First-principles data

| crystal | case | method | remark | initial-state B 1s binding-energy shift from the perfect crystal (one atom 3.7 Å from the defect's centre) [eV] |
|---|---|---|---|---|
| h-boron nitride | aluminum replacing boron neighboring a boron-on-nitrogen antisite (Al_B–B_N), 0 charge state, lattice parameters fixed at experimental values | r²SCAN | such values missed their lab check, which had only other elements | 0.84 |